Computed values

Cd$_{3}$HgSTe$_{3}$ (No. 156) by Stillinger-Weber (force field) (remark: without LO-TO splitting) → highest Γ-point phonon frequency 334 cm⁻¹
BiSb3S4Te2 (Cm), +2% uniaxial strain along [010] by r2SCAN+D3(BJ) → average Poisson strain -0.716 %
AuCu5Sn2 (I4/mmm), on the lattice of AuCu5Ga2 by DFT-PBEsol → 300 K lattice-scattering resistivity in the basal plane 4.558 μΩ·cm, ρ$_{ph}$(300 K) along c 4.919 μΩ·cm, electron-phonon coupling constant λ 0.224, average distance an electron travels between collisions at room temperature 19.31 nm
BeCd$_{3}$S$_{4}$ (No. 121), lattice fixed to that of BeCd$_{3}$Se$_{4}$ by DFT-PBEsol (remark: doubtful) → ⟨ε$_{∞}$⟩ 6.314, long-wavelength index of refraction (isotropic average) 2.513
RhGa (No. 221), lattice fixed to that of CoGa by HISS → calculated band gap 0.00 eV
MgHgZn2Se4 (P-4m2) by DFT-HSE06 (remark: without LO-TO splitting) → highest Γ-point phonon frequency 317 cm⁻¹
V$_{4}$GaGeC$_{2}$ (No. 187) by PET-OMat-S (machine-learned potential) → atomic volume 12.0 Å³ per atom
NaIrS$_{2}$ (No. 160) by PET-MAD-S 1.6 (machine-learned potential) → shear modulus (VRH average) 31.04 GPa, VRH-averaged elastic modulus E 81.53 GPa, elastic stiffness c11 155.6 GPa, elastic stiffness c12 53.48 GPa, elastic stiffness c13 40.35 GPa, elastic stiffness c33 97.01 GPa